According to r2SCAN molecular dynamics, the recoil ejection of Hf(OH) from the surface of amorphous HfO₂ with 6.7 OH per nm² (centre-of-mass kick of 14.71 eV on Hf(OH) along the outward normal, anchored by 6 Hf-O bonds, Hf 2.22 Å under the highest atom, 1.19 nm² cell, 0 K, one trajectory, fragment defined as the kicked atoms plus attached ligands, excluding any that came off) (remark: may be off, as the trajectory didn't conserve energy well; a learned potential made the glass) has a surface-ward force on the departing fragment at 146.52 fs of 0.75 eV/Å, a surface-ward force on the departing fragment at 181.93 fs of -1.53 eV/Å, a surface-ward force on the departing fragment at 214.24 fs of 1.17 eV/Å and a surface-ward force on the departing fragment at 248.78 fs of -1.31 eV/Å.